Computed values

- p(2×1)-O/Mo(110) (0.5 ML, threefold hollow), C atom (in C5MoO5; bonded to O and Mo; one of 3 alike) of reacted Mo(CO)6 (split into C5MoO5 (on Mo and O) and CO (on Mo)), areal coverage of 0.89 per square nanometer: RPBE ΔSCF on r2SCAN+rVV10 geometries (remark: its lab check passed, but had no case like this; other products may be lower) binding energy Eb of the carbon 1s level with respect to the Fermi energy after calibration to one experimental line 285.80 eV
- uncovered (111) face of copper, C atom (bonded to 2 H and 2 C) of intact adsorbed EtCOOH, areal coverage of 1.14 per square nanometer: PBEsol ΔSCF on r2SCAN+rVV10 geometries (remark: its lab check passed, but had no case like this; the hole is probably overscreened in this small cell; a charge-transfer final state, so the main line may lie higher) binding energy Eb of the carbon 1s level with respect to the Fermi energy after calibration to one experimental line 286.13 eV